CdAs2 (I4122): calculated and measured properties

Lattice constant a: calculated: r²SCAN 8.051 Å; HSE 8.062 Å; GGA-PBEsol 7.957 Å | expt.: 7.95 Å (powder, X-ray diffraction)